{"formula": "Ag2Au5Zn2In", "sg": "P4/mbm", "xc": "DFT (r2SCAN)", "resistivity times mean free path along worst axis [×10⁻¹⁶ Ω m²]": 14.5}
{"formula": "La3Au2Al4", "sg": "C2/m", "xc": "DFT (r2SCAN)", "resistivity times mean free path along worst axis [×10⁻¹⁶ Ω m²]": 39.5}